Formula, Space group, System, Method, Remark, Result
WB₂(101̄1) surface, #166, 12.3 Å film, rev-vdW-DF2, -, density of states within about 0.2 eV of the Fermi energy 0.305 states/eV per atom
ZrPtZnIn, -, "(110) surface slab, about 9 Å thick", DFT (r2SCAN), doubtful, density of states within about 0.2 eV of the Fermi energy 0.257 states/eV per atom
HfPd₄Au₄(001) surface, #139, 5.8 Å film, DFT (r2SCAN), -, density of states within about 0.2 eV of the Fermi energy 0.555 states/eV per atom
CrIr(100) surface, #65, 8.6 Å film, DFT (r2SCAN), doubtful, density of states within about 0.2 eV of the Fermi energy 0.806 states/eV per atom; DOS spin polarization near EF 7.55 %; largest local magnetic moment (spin contribution) 3.423 μ_B
Rh₄Ni(001) surface, #71, 6.6 Å film, hybrid DFT (HSE06), -, density of states within about 0.2 eV of the Fermi energy 0.367 states/eV per atom; DOS spin polarization near EF -21.88 %; largest local magnetic moment (spin contribution) 1.400 μ_B
La₆Co₂Ni, #162, -, mBEEF, -, density of states within about 0.2 eV of the Fermi energy 0.982 states/eV per atom
Sr₆Zn₅Al(010) surface, #65, 16.2 Å film, hybrid DFT (HSE06), -, density of states within about 0.2 eV of the Fermi energy 0.679 states/eV per atom
Y2RhAl4Ge2, I4/mmm, "(100) surface, 8.3 Å film", hybrid DFT (HSE06), -, density of states within about 0.2 eV of the Fermi energy 0.390 states/eV per atom
Zr2PdGe2, P4/mbm, "(100) surface, 13.2 Å film", DFT (r2SCAN), -, density of states within about 0.2 eV of the Fermi energy 0.572 states/eV per atom
BaIr₂Sn₂, -, "(010) surface slab, about 12 Å thick (on the ordered crystal's own axes), with Pb for the outermost Sn", DFT-LDA, -, density of states within about 0.2 eV of the Fermi energy 0.605 states/eV per atom
ZrTa8Nb2, C2/m, "(001) surface, 21.4 Å film", DFT (r2SCAN), -, density of states within about 0.2 eV of the Fermi energy 1.271 states/eV per atom
CaZrP(100) surface, #129, 6.2 Å film, r2SCAN+SOC, -, density of states within about 0.2 eV of the Fermi energy 0.843 states/eV per atom
Sc3Au2Cu, P4/mmm, "(110) surface, 11.7 Å film", r2SCAN+rVV10+SOC, -, density of states within about 0.2 eV of the Fermi energy 0.705 states/eV per atom
RhNi2Al3, P4/mmm, "(110) surface, 12.3 Å film", DFT (r2SCAN), -, density of states within about 0.2 eV of the Fermi energy 0.454 states/eV per atom
AgZn4, C2/m, "(001) surface, 11.0 Å film", r2SCAN+SOC, -, density of states within about 0.2 eV of the Fermi energy 0.254 states/eV per atom
MoRu₂Ni(100) surface, #44, 8.1 Å film, r2SCAN+rVV10, -, density of states within about 0.2 eV of the Fermi energy 1.127 states/eV per atom
Cu₆Zn(112̄0) surface, #148, 10.1 Å film, BEEF-vdW, -, density of states within about 0.2 eV of the Fermi energy 0.298 states/eV per atom
VNiGa₂(110) surface, #123, 5.7 Å film, DFT (PBEsol), doubtful, density of states within about 0.2 eV of the Fermi energy 0.636 states/eV per atom; DOS spin polarization near EF -0.02 %; largest local magnetic moment (spin contribution) 1.228 μ_B
ScZrPtPd(110) surface, #216, 9.3 Å film, MS1, -, density of states within about 0.2 eV of the Fermi energy 0.807 states/eV per atom
V₇Si(100) surface, #139, 10.5 Å film, DFT (r2SCAN), -, density of states within about 0.2 eV of the Fermi energy 1.238 states/eV per atom
IrSn₄, -, "(100) surface slab, about 13 Å thick, with Ge for the outermost Sn", MVS, -, density of states within about 0.2 eV of the Fermi energy 0.365 states/eV per atom
ordered Hf₀.₇₅Zr₀.₂₅C, #123, -, hybrid DFT (HSE06), -, density of states within about 0.2 eV of the Fermi energy 0.101 states/eV per atom
HfNbCoSi2, C2/m, "(010) surface, 3.8 Å film", DFT (PBEsol), -, density of states within about 0.2 eV of the Fermi energy 0.969 states/eV per atom
Ti2NbAl5, I4/mmm, "(100) surface, 3.9 Å film", DFT (r2SCAN), -, density of states within about 0.2 eV of the Fermi energy 1.118 states/eV per atom
HfTa₄Nb₅(110) surface, #123, 9.3 Å film, DFT (PBEsol), doubtful, density of states within about 0.2 eV of the Fermi energy 1.398 states/eV per atom
EuNiGe3, I4mm, "(100) surface, 6.4 Å film", hybrid DFT (HSE06), -, density of states within about 0.2 eV of the Fermi energy 0.341 states/eV per atom; DOS spin polarization near EF 3.60 %; largest local magnetic moment (spin contribution) 6.934 μ_B
Nb₃MoRu₂, #65, -, hybrid DFT (HSE06), -, density of states within about 0.2 eV of the Fermi energy 0.414 states/eV per atom
MnP-type VS(110) surface, -, 6.9 Å film, vdW-DF-cx, -, density of states within about 0.2 eV of the Fermi energy 1.018 states/eV per atom
Nb8Pd, -, "(001) film, about 14 Å thick ({110} on the underlying cubic axes)", DFT (r2SCAN), -, density of states within about 0.2 eV of the Fermi energy 1.082 states/eV per atom
Ti₂Rh(001) surface, #63, 10.9 Å film, TASK, -, density of states within about 0.2 eV of the Fermi energy 0.979 states/eV per atom
Ni₄Cu₃Al, #139, -, N12, -, density of states within about 0.2 eV of the Fermi energy 0.546 states/eV per atom
WTiSi2C4, P3m1, "(11-20) surface, 4.7 Å film", HSE12s, -, density of states within about 0.2 eV of the Fermi energy 0.106 states/eV per atom